Within r2SCAN+rVV10, tetragonal (P42/nmc) HfO2 with Sr on 3.12% of the cation sites and Ta on 6.25% of the cation sites (stress-free, one quasi-random Hf29Ta2SrO64 cell) (remark: the tetragonal cell is distorted, and is tetragonal only on average) is found to have a mean Bader charge of Ta of 3.03 e, a mean Bader charge of Hf of 2.74 e, a mean Bader charge of Sr of 1.59 e and a mean Bader charge of O of -1.36 e.

Within r2SCAN+rVV10, HfO2 in the orthorhombic Pbcn structure with 6.25% Mg and 12.5% Ta substitution on the cation sublattice (no applied stress, one SQS realization with cell contents Hf26Ta4Mg2O64) is found to have a mean Bader charge of Ta of 3.05 e, a mean Bader charge of Hf of 2.73 e, a mean Bader charge of Mg of 1.77 e and a mean Bader charge of O of -1.36 e.